(Y, Ta) co-doped CaTiO3 perovskite (1 Y and 1 Ta on Ti sites per 8 f.u.), stress-free P1 cell, most stable ordering found, pseudocubic frame with a ≤ b ≤ c by PBEsol on r2SCAN+rVV10 geometries (remark: not checked against measurements) => mean Born effective charge Z*aa of Ta 7.67 e, ⟨Z*bb⟩ of Ta 7.90 e, mean Born effective charge Z*cc of Ta 6.27 e, mean Born effective charge Z*aa of Y 4.69 e, ⟨Z*bb⟩ of Y 4.74 e, mean Born effective charge Z*cc of Y 4.44 e
TiO2 in the rutile structure with Ti partially replaced by Be and Ta (1 and 2, respectively, in 16 formula units), most stable ordering identified (Cm), optimized at zero stress, undistorted rutile axes labeled so that a ≤ b by PBEsol on r2SCAN+rVV10 geometries (remark: not checked against measurements; the rutile cell is partly reconstructed; the rutile cell can't hold a distortion that may lower it) => mean Born effective charge Z*aa of Ta 7.67 e, ⟨Z*bb⟩ of Ta 8.03 e, mean Born effective charge Z*cc of Ta 6.64 e, mean Born effective charge Z*aa of O -2.92 e, ⟨Z*bb⟩ of O -2.97 e, mean Born effective charge Z*cc of O -3.46 e
TiO2 in the rutile structure with Ti partially replaced by Er and Ta (1 and 1, respectively, in 8 formula units), most stable ordering identified (Cm), optimized at zero stress, undistorted rutile axes labeled so that a ≤ b by PBEsol on r2SCAN+rVV10 geometries (remark: not checked against measurements) => mean Born effective charge Z*aa of Ta 6.95 e, ⟨Z*bb⟩ of Ta 6.95 e, mean Born effective charge Z*cc of Ta 8.51 e, mean Born effective charge Z*aa of O -2.87 e, ⟨Z*bb⟩ of O -2.87 e, mean Born effective charge Z*cc of O -3.44 e
TiO2 in the rutile structure with Ti partially replaced by Sc and Ta (1 and 1, respectively, in 8 formula units), most stable ordering identified (Cm), optimized at zero stress, undistorted rutile axes labeled so that a ≤ b by PBEsol on r2SCAN+rVV10 geometries (remark: not checked against measurements; functionals give different space groups) => mean Born effective charge Z*aa of Ta 7.27 e, ⟨Z*bb⟩ of Ta 7.27 e, mean Born effective charge Z*cc of Ta 8.66 e, mean Born effective charge Z*aa of O -2.99 e, ⟨Z*bb⟩ of O -2.99 e, mean Born effective charge Z*cc of O -3.54 e
TiO2 in the rutile structure with Ti partially replaced by Al and Ta (1 and 1, respectively, in 8 formula units), lowest-energy arrangement considered, -2% biaxial epitaxial strain, (001) film, space group Cm, No. 8, ideal rutile axes ordered a ≤ b by PBEsol on r2SCAN+rVV10 geometries (remark: not checked against measurements) => mean Born effective charge Z*aa of Ta 7.28 e, ⟨Z*bb⟩ of Ta 7.28 e, mean Born effective charge Z*cc of Ta 8.53 e, mean Born effective charge Z*aa of O -3.01 e, ⟨Z*bb⟩ of O -3.01 e, mean Born effective charge Z*cc of O -3.39 e